DFT results

Q: What does HSE06 (relaxed in HSE06) give for hydrogen interstitial in melt-quenched amorphous InGaZnO$_{4}$ (270 K/ps) (168-atom sample no. 3, Fermi level at the conduction band minimum, against ½H2) (remark: a learned potential made the glass; not checked against measurements; includes a lasting rearrangement of the glass)?
A: The defect formation energy at the lowest-energy site (q = -1, OH beside two trapped electrons) is -0.08 eV.